Simulation summary

According to r2SCAN+rVV10, AgAlSiSe4 (I-4, no. 82) has a Si–Se nearest-neighbor distance of 2.29 angstrom, an Al–Se nearest-neighbor distance of 2.40 angstrom and an Ag–Se nearest-neighbor distance of 2.63 angstrom.
According to r2SCAN+U, Mn13Al4Sb2Si2O28 (C2/m, no. 12) has a Si–O nearest-neighbor distance of 1.62 angstrom, an Al–O nearest-neighbor distance of 1.75 angstrom, a Sb–O nearest-neighbor distance of 1.98 angstrom and a Mn–O nearest-neighbor distance of 2.02 angstrom.
According to r2SCAN, Ba4Pd3Ge (Pmm2, no. 25) has a Pd–Ge nearest-neighbor distance of 2.58 angstrom, a minimum Pd–Pd interatomic distance of 2.79 angstrom, a Ba–Pd nearest-neighbor distance of 3.16 angstrom and a Ba–Ge nearest-neighbor distance of 3.22 angstrom.
According to r2SCAN, Ca2Y2Zn3 (R-3m, no. 166) has an Y–Zn nearest-neighbor distance of 3.00 angstrom and a Ca–Zn nearest-neighbor distance of 3.16 angstrom.
According to r2SCAN, Ta4AuC2S (P-6m2, no. 187) has a Ta–C nearest-neighbor distance of 2.17 angstrom, a Ta–S nearest-neighbor distance of 2.57 angstrom and a Ta–Au nearest-neighbor distance of 2.88 angstrom.
At the r2SCAN+rVV10 level, CsH2Te (Cmcm, no. 63) shows a minimum H–H interatomic distance of 0.75 angstrom, a minimum Te–Te interatomic distance of 3.08 angstrom and a Cs–H nearest-neighbor distance of 3.09 angstrom.
According to r2SCAN+U, pyroxene CaCoGe2O6 has a Ge–O nearest-neighbor distance of 1.72 angstrom, a Co–O nearest-neighbor distance of 2.07 angstrom and a Ca–O nearest-neighbor distance of 2.35 angstrom.
According to r2SCAN, Ti3Mo2Rh (P4/mmm, no. 123) has a Ti–Mo nearest-neighbor distance of 2.70 angstrom and a Ti–Rh nearest-neighbor distance of 2.71 angstrom.